Calculations on Al/Ir-terminated IrAl(110) with adsorbed Al(C2H5)3F with rev-vdW-DF2 (remark: a bond is so stretched that an adsorbate may be little more than its pieces) yield a shortest Al–Ir bond length between adsorbate and surface of 2.54 Å, a shortest bond between an Al atom of the adsorbate and an Al atom of the surface of 2.82 Å, a shortest C–Ir bond length between adsorbate and surface of 2.27 Å, a shortest C–Al bond length between adsorbate and surface of 2.54 Å, a shortest H–Al bond length between adsorbate and surface of 2.03 Å and a shortest F–Al bond length between adsorbate and surface of 1.90 Å.